First-principles data

Within optB88-vdW, a neutral Sn vacancy in trigonal Ba3PbSn2O9 (space group P-3m1) (30 atoms per supercell, pure elements as reference) (remark: doubtful: it includes the strain energy of another functional's geometry) is found to have a formation enthalpy of 11.11 eV.
Fe substituting for Hg in cinnabar mercuric telluride (on 1 of 12 sublattice sites) was studied in BEEF-vdW, where its theoretical E_gap (HOMO-LUMO) equals 0.136 eV.
Within PET-OMat-S (machine-learned potential), tetragonal GdPt2Ge2 (space group P4/nmm) is found to have a volume per atom of 19.0 A^3/atom.
Within r²SCAN+rVV10, trigonal Pb2GeBr6 (space group P-31m) is found to have a lattice parameter a of 7.370 Å and a cell parameter along the c axis of 6.367 Å.